Calculated properties

gaseous NMe, name: methylnitrogen by binary-encounter-Bethe (BEB) theory on G0W0 levels//ωB97X-D3(BJ) (remark: not checked against measurements) => electron-impact ionisation rate coefficient for Maxwellian electrons at kT = 2 eV 5.9e-17 m³/s, electron-impact ionisation rate coefficient for Maxwellian electrons at kT = 3 eV 6.1e-16 m³/s, electron-impact ionisation rate coefficient for Maxwellian electrons at kT = 5 eV 4.8e-15 m³/s, electron-impact ionisation rate coefficient for Maxwellian electrons at kT = 10 eV 2.9e-14 m³/s
TiAl3 in I4/mmm, Mn migration by the vacancy mechanism, starting from Mn on Al's site and a vacancy of Al, whose lowest pair has Mn moved to Ti's site, rich limits set by the pure elements or spontaneous vacancies, ignoring other compounds by optB86b-vdW on r2SCAN geometries (remark: the same calculation in r2SCAN missed its lab check; a lower, disordered structure isn't counted; an upper bound; diffusion in real samples may be far faster) => Ti-rich activation energy for diffusion via equilibrium vacancies 2.59 eV, Al-rich activation energy for diffusion via equilibrium vacancies 3.12 eV
clean (2 × 1) Si(001) surface, band of the scissor of AsH2 bonded to Si (one mode per cell) at the reacting site after the step AsH3(g) → AsH2* + H* (at neighbouring atoms of two dimers in one row (bare Si and bare Ge)), lateral cell size 2.4 nm² by rev-vdW-DF2 (remark: not checked against measurements; the product may have lower forms) => absolute IR intensity A per cell (E-field perpendicular to the surface) 0.3 km/mol
sublimation La2(OtBu)2(C5H5)4(s) → La2(OtBu)2(C5H5)4(g), hypothetical molecular crystal, P21/c, primitive cell containing 2 f.u., structure prototype: the Er analog by r2SCAN+rVV10//rev-vdW-DF2 (remark: the same calculation in rev-vdW-DF2 missed its lab check on differences between like compounds) => static sublimation energy without vibrational contributions 177.7 kJ/mol, solid-to-gas enthalpy change at 298 K 172.9 kJ/mol